RPBE//r2SCAN+rVV10 gives the reaction CoCp(CO)2 → C7H4CoO2* + H* (by C-H scission; CoCp(CO)2 = dicarbonyl(cyclopentadienyl)cobalt) on clean (0001) surface of cobalt (0.84 nm² surface unit cell) (remark: r2SCAN+rVV10 missed its lab check on barriers) an energy barrier with respect to the adsorbed state of 1.08 eV and an apparent activation energy relative to the separated reactants of 0.52 eV.

rev-vdW-DF2//r2SCAN+rVV10 predicts that the reaction C3H9Si* → CH3* + C2H6Si* at a full inhibitor layer of (dimethylamino)trimethylsilane (bound by SiMe3(NMe2) → SiC3H9* + C2H6N*; 1.1 per nm²) on (0001) face of ruthenium with atomic oxygen adsorbed in one of every four hcp hollows (2×2 periodicity) (1.76 nm² surface unit cell) (remark: r2SCAN+rVV10 missed its lab check on layers' densities and losses) has an activation energy barrier of 1.04 eV.

r2SCAN+rVV10 gives the reaction Ru(EtCp)* + H2 → RuH* + EtCpH on amorphous WO3 with 4.1 OH per nm² (a model of tungsten's native oxide), carrying the product of O-H* + Ru(EtCp)(NC4H4) → O-Ru(EtCp)* + pyrrole (1.46 nm² surface unit cell) (remark: not checked against measurements; a lower path may exist; includes a rearrangement of the surface; one patch of a glass that a learned potential made; the reference surface relaxed to a lower form) an energy barrier with respect to the adsorbed state of 1.42 eV.

r2SCAN+rVV10 predicts that the reaction Si(nPr)Cl3 → Si(nPr)Cl2* + Cl* (Si(nPr)Cl3 = trichloro(propyl)silane) on amorphous HfO2 surface with an OH density of 6.7 nm⁻² (1.19 nm² surface unit cell) (remark: this method missed its lab check on barriers; a lower path may exist; includes a rearrangement of the surface; one patch of a glass that a learned potential made; other bonds change too) has an energy barrier with respect to the adsorbed state of 0.53 eV.

optB88-vdW//r2SCAN+rVV10 predicts that the reaction Ru(dmpd)* + H2 → RuH* + Hdmpd on β-Si3N4(0001) with 6.0 OH and 6.0 NH per nm², carrying the product of O-H* + Ru(dmpd)2 → O-Ru(dmpd)* + Hdmpd (1.50 nm² cell) (remark: not checked against measurements; a spin crossing wasn't calculated; the precursor's own reaction is doubtful; the saddle may be that of another motion; the slab has a lower form) has an energy barrier with respect to the adsorbed state of 0.33 eV and an apparent activation energy relative to the separated reactants of 0.15 eV.

optB88-vdW//r2SCAN+rVV10 predicts that the reaction C5H7N2* + H2O → IMe + OH* at a full inhibitor layer of 1,3-dimethylimidazol-2-ylidene (bound by IMe → C5H7N2* + ½ H2; 3.4 per nm²) on clean (111) surface of copper (1.48 nm² surface unit cell) (remark: r2SCAN+rVV10 missed its lab check on layers' densities and losses) has an energy barrier with respect to the adsorbed state of 0.91 eV, an apparent activation energy relative to the separated reactants of 0.43 eV, a reaction energy with the products still adsorbed, referenced to the separated reactants of -0.52 eV, a ΔE_r for non-interacting reactants going to non-interacting products of 0.54 eV and an energy required to desorb the gaseous product of 1.05 eV.

r2SCAN+rVV10 gives the reaction C4H7O2* + H2 → nPrCOOH + H* at a full inhibitor layer of butanoic acid (bound by nPrCOOH → C4H7O2* + ½ H2; 5.6 per nm²) on bare TiN(100) (1.78 nm² cell) (remark: this method missed its lab check on layers' densities and losses; other bonds change too) an energy barrier with respect to the adsorbed state of 2.55 eV, an apparent activation energy relative to the separated reactants of 2.51 eV, a reaction energy with the products still adsorbed, referenced to the separated reactants of 1.33 eV, a ΔE_r for non-interacting reactants going to non-interacting products of 2.84 eV and an energy required to desorb the gaseous product of 1.52 eV.

RPBE//r2SCAN+rVV10 gives the reaction Ru(EtCp)2 → C14H17Ru* + H* (by C-H scission, with the H going to the surface's O; Ru(EtCp)2 = bis(ethylcyclopentadienyl)ruthenium) on (2×1) oxygen-covered Mo(110) surface (½ ML in threefold sites) (1.12 nm² surface unit cell) (remark: r2SCAN+rVV10 missed its lab check on barriers; crowded by its periodic images) an energy barrier with respect to the adsorbed state of 0.95 eV and an apparent activation energy relative to the separated reactants of 1.48 eV.

optB88-vdW//r2SCAN+rVV10 gives the reaction AsH3 → AsH2* + H* on H-passivated Ge(100)-2×1 with each dimer atom bonded to one H (1.28 nm² surface unit cell) (remark: r2SCAN+rVV10 missed its lab check on barriers) an energy barrier with respect to the adsorbed state of 1.87 eV and an apparent activation energy relative to the separated reactants of 1.61 eV.

rev-vdW-DF2//r2SCAN+rVV10 predicts that the reaction Mo(NMe2)4 → Mo(NMe2)3* + NMe2* (Mo(NMe2)4 = tetrakis(dimethylamido)molybdenum) at a full inhibitor layer of aniline (bound by aniline → C6H6N* + ½ H2; 2.7 per nm²), less one molecule per cell, on clean (110) surface of tungsten (1.48 nm² surface unit cell) (remark: not checked against measurements; a higher saddle may lie on the way; its electronic state is in doubt) has an energy barrier with respect to the adsorbed state of 1.49 eV.

HSE06-D3(BJ)//r2SCAN+rVV10 predicts that the reaction Si-H* + Hf(MeCp)2Me(OMe) → Si-OMe* + HfH(MeCp)2Me (Hf(MeCp)2Me(OMe) = methoxo(methyl)bis(methylcyclopentadienyl)hafnium) on H-passivated Si(100)-2×1 with each dimer atom bonded to one H (1.18 nm² surface unit cell) (remark: r2SCAN+rVV10 missed its lab check on barriers; a higher saddle may lie on the way; an unconfirmed saddle) has an energy barrier with respect to the adsorbed state of 1.45 eV and an apparent activation energy relative to the separated reactants of 0.61 eV.

optB88-vdW//r2SCAN+rVV10 predicts that the reaction Ru(C5H5)Et(CO)* + H2 → RuHEt(CO)* + CpH on AlN(0001), with NH2 on three in four of the top Al atoms and NH3 on the rest, carrying the product of RuCpEt(CO)2 → Ru(C5H5)Et(CO)* + CO (1.00 nm² cell) (remark: not checked against measurements; the polar slab has an unscreened field; the precursor's own reaction is doubtful) has an energy barrier with respect to the adsorbed state of 0.81 eV, an apparent activation energy relative to the separated reactants of 0.68 eV and a ΔE_r for non-interacting reactants going to non-interacting products of 1.30 eV.